Computed values

With LDA on r2SCAN+rVV10 geometries, we obtain for a freestanding HfO₂ membrane with (101) faces and 8 cation layers, derived from the polar oIII polymorph (Pca2_1) (P along c, 2 F⁻ adsorbed on the P+ surface and 2 F substituting for O on the P− surface per 36 Å²) (remark: not checked against measurements; includes the effect of the field from its faces' net charge; the bare film is only metastable; it may have no barrier to the lower form; only metastable) an energy change from the bare film (per pair of charges put on the faces, taking up HF and giving off H2O, negative if favorable) of -2.959 eV. Calculations on the reaction O-La(iPrCp)2* + O3 → O-La(iPrCp)(iPrCpO3)* (oxidant's insertion; following O-H* + La(iPrCp)3 → O-La(iPrCp)2* + iPrCpH; the grafted La is bonded to two O and two OH of the surface) on alpha-cristobalite SiO₂ (101) surface, single silanol coverage 4.9 /nm² (surface supercell of 1.63 nm²) with RPBE//r2SCAN+rVV10 (remark: not checked against measurements; a barrierless path may exist; a higher saddle may lie on the way; an electron probably moves on adsorption; one determinant describes ozone poorly; the reference surface relaxed to a lower form; the surface has already gained unpaired spins) yield an activation barrier (from the adsorbed state) of 0.91 eV.